{"formula": "Sc4SiTe2S", "sg": "No. 10", "xc": "DFT (r2SCAN)", "stiffness matrix element C44 [GPa]": 62.2, "stiffness matrix element C55 [GPa]": 60.8, "stiffness matrix element C66 [GPa]": 52.6, "stiffness matrix element C15 [GPa]": -15.7, "stiffness matrix element C25 [GPa]": 16.3, "stiffness matrix element C35 [GPa]": 0.3}
{"formula": "Y3Ru4Al12", "sg": "No. 194", "xc": "DFT (r2SCAN)", "J_s [T]": 0.027, "DOS spin polarization at E_F [%]": 4}
{"formula": "TiPtZn", "sg": "P-3m1", "xc": "DFT (r2SCAN)", "σ_abs/V for a small spherical nanoparticle in water at λ = 400–700 nm [μm²/μm³]": 17, "σ_abs/V for a small spherical nanoparticle in water at λ = 700–1350 nm [μm²/μm³]": 4.4}
{"formula": "inverse spinel Mg2SnO4", "sg": "Imma", "xc": "r2SCAN shifted to the HSE06 gap", "real part of the refractive index for E ∥ a at 589 nm": 1.76, "real part of the refractive index for E ∥ b at 589 nm": 1.80, "refractive index for 589 nm light polarised parallel to the c-axis": 1.81}